Au1 Ho1 Pb1(111) slab (space group F-43m), Ho termination above Au | r2SCAN | vacuum work function: 3.2 eV
Ag4 Ba3 Bi4(001) slab (space group Immm), BaBi2 termination above Ba | r²SCAN+rVV10 | vacuum work function: 4.0 eV
NiAs-type platinum monobismuthide(11-20) slab (space group P63/mmc), PtBi termination above PtBi | r2SCAN | vacuum work function: 4.4 eV
half-Heusler TaRhSn(331) slab, a half-occupied layer of Ta termination above Sn | r2SCAN | vacuum work function: 4.0 eV
Cr4 Cu1 Ni1 Se8(111) slab (space group F-43m), Ni termination above 3 Se | r2SCAN | vacuum work function: 6.2 eV
B4 Fe3(011) slab (space group Immm), a half-occupied layer of Fe termination above B | r2SCAN | vacuum work function: 4.8 eV
Ba2Pd5In4 (space group Fmmm), (010) surface, ending in Ba2Pd over 2 In | r2SCAN | vacuum work function: 2.5 eV
Rh1 Sc1 Zn4(110) slab (space group F-43m), 2 Zn termination above ScRhZn2 | r2SCAN | vacuum work function: 4.0 eV
Mg2CrIr5B2 (space group P4/mbm), (001) surface, ending in Mg0.5CrB0.5 (out of Mg2CrB2) over 5 Ir | r2SCAN | vacuum work function: 4.1 eV
Pd1 Si3 Sr1(001) slab (space group I4mm), Pd termination above 2 Si | r2SCAN | vacuum work function: 4.6 eV
Y2Co3Ni (space group R-3m), (10-11) surface, ending in half a plane of Co over Y | r2SCAN | vacuum work function: 2.8 eV
Hf1 Pt4 Sb4 Ti2(101) slab (space group I-42m), Pt termination above Sb | r2SCAN | vacuum work function: 4.4 eV
Ge1 Ir2 Mg2(101) slab (space group Immm), a half-occupied layer of Ge termination above Mg | r2SCAN | vacuum work function: 4.1 eV
Ge3 Nd2 Zn6(11-21) slab (space group P-62m), a half-occupied layer of Zn termination above Ge | r2SCAN | vacuum work function: 4.5 eV
Al2 Co3 Mn1(0001) slab (space group P-3m1), a half-occupied layer of Co termination above Al, Co and Mn | r2SCAN | vacuum work function: 4.3 eV
diiridium trisulfide(001) slab (space group Pbcn), a half-occupied layer of S termination above S and Ir | r2SCAN | vacuum work function: 5.7 eV
Al1 Ir2 Ni2 Ti2 Zn1(001) slab (space group P-4m2), a half-occupied layer of TiZn termination above NiIr | r2SCAN | vacuum work function: 3.6 eV
gamma-Au5Zn8 (space group I-43m), (110) surface, ending in Zn over 2 Zn | r2SCAN | vacuum work function: 4.6 eV
Au1 In1 Pr1(10-10) slab (space group P-62m), Pr termination above Au | r2SCAN | vacuum work function: 3.2 eV
ordered Zr1.5Ti0.5Bi(011) slab (space group Immm), a half-occupied layer of Bi termination above Zr | r2SCAN | vacuum work function: 3.9 eV
Hf2 Pd1 Sb3(001) slab (space group P-4m2), Sb termination above Hf | r2SCAN | vacuum work function: 4.9 eV
BaPd2Sb2 (space group I4/mmm), (001) surface, ending in half a plane of Ba over Sb | r²SCAN+rVV10 | vacuum work function: 2.0 eV
Zr5Mo (space group C2/m), (20-1) surface, ending in Zr over Mo | r2SCAN | vacuum work function: 4.0 eV
Fe1 La1 Si2(010) slab (space group Cmcm), La termination above Si | r2SCAN | vacuum work function: 2.4 eV